Simulation summary

orthorhombic La₂AuGa₃ (space group Pmm2)
functional: r2SCAN
average interband dielectric loss factor ε″ over the 800–2500 nm band: 34

tetragonal Pd₂Bi (space group I4/mmm)
functional: r2SCAN
average interband dielectric loss factor ε″ over the 800–2500 nm band: 19